Simulation summary

| compound | symmetry | system | method | remark | result |
|---|---|---|---|---|---|
| orthorhombic Sn3Ge3Si2 | Pmm2, orthorhombic | Mn dopant on a Si site (Mn(Si)) (next to 2 Ge and 2 Sn), 1 in 8 | DFT (LDA) | doubtful: the moment doesn't fit the electron count, so bands are partly filled on this k-mesh | net spin magnetization integrated over the cell 3.602 μB; highest spin moment of any atom 4.092 μB |
| zinc-blende beryllium telluride | - | Pt dopant on a Be site (Pt(Be)), 1 in 16 | PBEsol+SOC | doubtful: the moment doesn't fit the electron count, so bands are partly filled on this k-mesh | net spin magnetization integrated over the cell 0.811 μB; highest spin moment of any atom 0.259 μB; largest absolute orbital contribution to an atom's magnetic moment 0.046 μB |
| GeS2 | Fdd2 | Co substituting for Ge (site 1 of 2), 1 in 12 | DFT (LDA) | - | net spin magnetization integrated over the cell 1.014 μB; highest spin moment of any atom 0.724 μB |
| SiGeO4 | Cmmm | neutral Ge vacancy, 24-atom cell | WC | doubtful: the moment doesn't fit the electron count, so bands are partly filled on this k-mesh | net spin magnetization integrated over the cell 3.291 μB; highest spin moment of any atom 0.395 μB |
| rhombohedral Li2MgMnF6 | R3, rhombohedral | Pb dopant on a Li site (Pb(Li)) (site 1 of 2), 1 in 8 | SCAN+rVV10 | - | net spin magnetization integrated over the cell 19 μB; highest spin moment of any atom 4.604 μB |
| triclinic Sr2B2S5 | P1, triclinic | K dopant on a Sr site (K(Sr)) (8-fold site), 1 in 8 | DFT-PBEsol | doubtful: the moment doesn't fit the electron count, so bands are partly filled on this k-mesh | net spin magnetization integrated over the cell 0.506 μB; highest spin moment of any atom 0.100 μB |
| cubic Fr2NaRhF6 | Fm-3m, cubic | O dopant on a F site (O(F)), 1 in 18 | DFT (r2SCAN) | - | net spin magnetization integrated over the cell 1 μB; highest spin moment of any atom 0.486 μB |
| orthorhombic Hf2TiVO8 | Pmmm, orthorhombic | neutral Ti-on-Hf antisite (Ti(Hf)) (site 2 of 2), 36-atom cell | r²SCAN+rVV10 | - | net spin magnetization integrated over the cell 3 μB; highest spin moment of any atom 0.911 μB |
| tetragonal Cs2US4 | I4/mmm, tetragonal | Ta dopant on a U site (Ta(U)), 1 in 5 | hybrid DFT (HSE06) | doubtful | net spin magnetization integrated over the cell 1 μB |
| trigonal Cs2LiMnH6 | P-3m1, trigonal | O dopant on a H site (O(H)), 5.56% O | DFT (r2SCAN) | - | net spin magnetization integrated over the cell 7 μB; highest spin moment of any atom 2.796 μB |
| orthorhombic Sr2Bi2O5 | Pnma, orthorhombic | Ge dopant on a Bi site (Ge(Bi)) (site 1 of 2), 1 in 8 | DFT (r2SCAN) | - | net spin magnetization integrated over the cell 1 μB; highest spin moment of any atom 0.126 μB |
| rhombohedral Ga3Al5P8 | R3m, rhombohedral | Pb dopant on a Ga site (Pb(Ga)) (site 1 of 3), 1 in 9 | DFT (r2SCAN) | doubtful | net spin magnetization integrated over the cell 0.250 μB; highest spin moment of any atom 0.030 μB |
| orthorhombic H2MoO3Cl2 | Pmn21, orthorhombic | Ta dopant on a Mo site (Ta(Mo)), 1 in 4 | TASK | - | net spin magnetization integrated over the cell 1.001 μB; highest spin moment of any atom 0.698 μB |
| orthorhombic Cd2Zn2SSe3 | Amm2, orthorhombic | neutral Cd vacancy defect (Vac(Cd)), 32-atom cell | DFT-PBEsol | doubtful | net spin magnetization integrated over the cell 0.283 μB; highest spin moment of any atom 0.048 μB |
| scheelite-type barium molybdate | I41/a, tetragonal | Ag dopant on a Mo site (Ag(Mo)), 1 in 4 | PBEsol+SOC | - | net spin magnetization integrated over the cell 2.991 μB; highest spin moment of any atom 0.553 μB; largest absolute orbital contribution to an atom's magnetic moment 0.009 μB |
| trigonal HfSnS4 | P3m1, trigonal | La dopant on a Hf site (La(Hf)) (site 1 of 2), 1 in 6 | r²SCAN+rVV10 | doubtful | net spin magnetization integrated over the cell 0.375 μB; highest spin moment of any atom 0.096 μB |
| monoclinic TaNbO5 | Cc, monoclinic | neutral H interstitial (H(i)), 28-atom cell | DFT-PBEsol | - | net spin magnetization integrated over the cell 1 μB; highest spin moment of any atom 0.261 μB |
| rock-salt GaN | Fm-3m | W substituting for Ga, 1 in 16 | HSE12 | doubtful | net spin magnetization integrated over the cell 3 μB |
| tetragonal silver aluminum telluride | I-42d, tetragonal | Ta dopant on an Al site (Ta(Al)), 1 in 8 | DFT (r2SCAN) | - | net spin magnetization integrated over the cell 2 μB; highest spin moment of any atom 1.292 μB |
| weberite Na2NiFeF7 | - | Co dopant on a Ni site (Co(Ni)), 1 in 4 | r²SCAN+rVV10 | not the ground state | net spin magnetization integrated over the cell 29 μB; highest spin moment of any atom 4.160 μB |
| hexagonal BaSn3O4 | P-62c, hexagonal | Bi dopant on a Sn site (Bi(Sn)), 1 in 12 | DFT (r2SCAN) | - | net spin magnetization integrated over the cell 1 μB; highest spin moment of any atom 0.104 μB |
| tetragonal Be2SSe | I-42d, tetragonal | Sb dopant on a S site (Sb(S)), 1 in 8 | DFT-PBEsol | doubtful | net spin magnetization integrated over the cell 0.330 μB; highest spin moment of any atom 0.085 μB |
| cubic double perovskite strontium aluminum tantalate | - | Pd dopant on an Al site (Pd(Al)), 1 in 4 | DFT (r2SCAN) | - | net spin magnetization integrated over the cell 0.925 μB; highest spin moment of any atom 0.645 μB |
| tetragonal titanium disulfide | I41/amd, tetragonal | Sr dopant on a Ti site (Sr(Ti)), 1 in 8 | DFT-PBEsol | doubtful | net spin magnetization integrated over the cell 0.483 μB; highest spin moment of any atom 0.048 μB |
| chalcopyrite cadmium tin phosphide | - | W dopant on a Sn site (W(Sn)), 1 in 8 | r²SCAN+rVV10 | - | net spin magnetization integrated over the cell 2 μB; highest spin moment of any atom 0.980 μB |
| hafnon (hafnium silicate) | - | Mn dopant on a Hf site (Mn(Hf)), 1 in 6 | DFT-PBEsol | - | net spin magnetization integrated over the cell 3 μB; highest spin moment of any atom 3.149 μB |
| tetragonal TiSiC2 | P-4m2, tetragonal | P dopant on a C site (P(C)), 6.25% P | r²SCAN+D3(BJ) | doubtful | net spin magnetization integrated over the cell 0.000 μB; highest spin moment of any atom 0.000 μB |
| zinc-blende beryllium selenide | - | P dopant on a Be site (P(Be)), 1 in 27 | TM | doubtful: the moment doesn't fit the electron count, so bands are partly filled on this k-mesh | net spin magnetization integrated over the cell 0.553 μB; highest spin moment of any atom 0.139 μB |
| monoclinic GaAl5As3Sb3 | Pm, monoclinic | Ti dopant on an Al site (Ti(Al)) (site 2 of 5), 1 in 20 | r²SCAN+rVV10 | - | net spin magnetization integrated over the cell 1 μB; highest spin moment of any atom 0.880 μB |
| 1T-platinum disulfide | - | Ru dopant on a Pt site (Ru(Pt)), 1 in 9 | DFT (r2SCAN) | doubtful: the moment doesn't fit the electron count, so bands are partly filled on this k-mesh | net spin magnetization integrated over the cell 1.35 μB; highest spin moment of any atom 0.612 μB |
| tetragonal Ca2MnPd3As4 | P-4m2, tetragonal | Zr dopant on a Ca site (Zr(Ca)), 1 in 8 | DFT-PBEsol | doubtful | net spin magnetization integrated over the cell 13.55 μB |
| In2GeSiO7 | Cm | Cd substituting for In, 1 in 6 | r²SCAN+rVV10 | - | net spin magnetization integrated over the cell 1 μB; highest spin moment of any atom 0.167 μB |